We ran r2SCAN+rVV10 on rhombohedral GaSCl in No. 160 and found that its volume is 23 Å³ per atom.

When tetragonal Ba5Sn4O13 in No. 139 is calculated with r2SCAN meta-GGA, the volume is 15 Å³ per atom.